Computed values

NaAlTe2 in P-3m1 was studied in LAK, where its calculated bandgap energy equals 1.1 eV.